Simulation summary

When the W_Hf-v_O complex in monoclinic ordered Hf0.5Zr0.5O2 (space group No. 7) (an ordered alloy) is calculated with DFT (r2SCAN), the transition level above valence band (+4/+3) is 2.34 eV, the transition level above valence band (+3/+2) is 2.37 eV, the transition level above valence band (+2/+1) is 2.69 eV, the transition level above valence band (+1/0) is 3.06 eV and the transition level above valence band (0/-2) is 3.75 eV.
When the tetragonal Ag2HgGeS4 (001) surface (space group No. 121) (a half layer of Ag termination above 2 S, from the bulk band edges) is calculated with DFT (r2SCAN), the electron affinity is 4.71 eV.
When the point defect O_P in monoclinic MgP4 (space group No. 14) (site 4e at 0.25 0.21 0.75) is calculated with DD-RSH-CAM (remark: further charges may be stable), the transition level above valence band (+1/-1) is 0.71 eV and the transition level below conduction band (+1/-1) is 0.54 eV.
When Mo on As's site in Ag2CuAsO4 (space group P1) is calculated with hybrid DFT (HSE06), the transition level above valence band (+1/0) is 0.99 eV and the transition level below conduction band (+1/0) is 0.11 eV.
When wolframite-type MgWO4 is calculated with DFT (r2SCAN), the nearest neighbours (W–O) is 1.79 Å and the nearest neighbours (Mg–O) is 2.05 Å.
When the point defect H_i in monoclinic Cu3POSe3 (space group No. 8) (in the growth that favours it most) is calculated with r²SCAN with HSE06 band edges, the formation energy with Fermi level in mid gap is 1.56 eV.
When a dilute Mn solute in In (space group I4/mmm) is calculated with DFT (r2SCAN) (remark: it replaces In), the heat of solution from its element is 0.42 eV, the heat of solution at saturation is 0.62 eV, the change of volume is -14.0 Å³ per solute atom and the solute moment is 4.4 μB.
We ran r²SCAN with HSE06 band edges on the point defect Ca_i in orthorhombic CaP4O11 (space group No. 64) (remark: further charges may be stable) and found that its transition level above valence band (+2/0) is 4.02 eV and its transition level below conduction band (+2/0) is 3.39 eV.